DFT results

formula & system & theory & remark & lowest harmonic frequency in the band [cm⁻¹] & harmonic wavenumber of the highest mode in the band [cm⁻¹] \\
\hline
uncovered (110) face of tungsten & band of the skeletal bend at C bonded to O, Ru and two W (mixed with the symmetric Ru-C stretch of CH2 bonded to C and Ru; 2 modes per cell) at the reacting site after the step Ru(dmbd)(CO)3 → Ru(dmbd)(CO)2* + CO* (dmbd = 2,3-dimethylbutadiene), in-plane cell area of 1.1 nm² & r2SCAN+rVV10 & such values missed their lab check in r2SCAN+rVV10; the product may have lower forms & 374 & 383 \\
pristine hexagonal La$_{2}$O$_{3}$(0001) & band of the umbrella of CH3 bonded to N (mixed with the antisymmetric deformation of CH3 bonded to N; 2 modes per cell) at the reacting site after the step SiMe3(NMe2) → SiMe3* + NMe2*, in-plane cell area of 1.2 nm² & r2SCAN+rVV10 & such values missed their lab check in r2SCAN+rVV10; the product may have lower forms & 1417 & 1442 \\
uncovered (0001) face of ruthenium & band of the umbrella of CH3 bonded to Si (2 modes per cell) at the reacting site after the step SiMe3* → SiMe2* + Me* (earlier: SiMe3(NMe2) dissociates at its bond to NMe2), in-plane cell area of 1.0 nm² & r2SCAN+rVV10 & such values missed their lab check in r2SCAN+rVV10; the product may have lower forms & 1232 & 1262 \\
H-terminated Si$_{0.5}$Ge$_{0.5}$(100)-(2×1) (one H per dimer atom) & band of the N-C stretch of CH2 bonded to C and N (mixed with the N-C stretch of CH3 bonded to N; the higher in wavenumber of 2 such; 3 modes per cell) at the reacting site after the step Si-H* + Hf(NEtMe)4 → Si-Hf(NEtMe)3* + HNEtMe, in-plane cell area of 1.2 nm² & r2SCAN+rVV10 & one random arrangement of the alloy; the product may have lower forms & 1176 & 1184 \\